We ran DFT-PBEsol on a neutral Al vacancy defect (next to 6 Al, 2 Ga and 4 Zn) in Al3Ga2Zn2 (P-1, no. 2) (supercell of 28 atoms) and found that its mean outward relaxation of the nearest neighbours around the defect is -0.080 Å and its maximum atomic displacement in the host lattice is 0.207 Å.

When a neutral O vacancy defect (next to 1 Fe) in FeSr2O3F (I4mm, no. 107) (supercell of 28 atoms) is calculated with DFT-HSE06, the mean outward relaxation of the nearest neighbours around the defect is 0.064 Å and the maximum atomic displacement in the host lattice is 0.123 Å.